{"formula": "low-density amorphous structure of InGaZnO4 at 5.24 grams per cubic centimetre", "case": "H atom (of a hydroxyl; nearest O at 0.982 and 1.77 Å; its O has In at 2.20 Å (which has 6 O), In at 2.22 Å (6 O), In at 2.22 Å (6 O)) at interstitial H (charge +1; as a hydroxyl; nearest metals Zn at 2.4 Å, Zn at 2.4 Å, In at 2.7 Å, In at 2.7 Å and In at 2.7 Å)", "xc": "HSE06 on r2SCAN geometries", "remark": "such values missed their lab check, which had only other elements; a learned potential made the glass", "quadrupole coupling C_Q of ²H [MHz]": 0.234, "field-gradient asymmetry η": 0.04}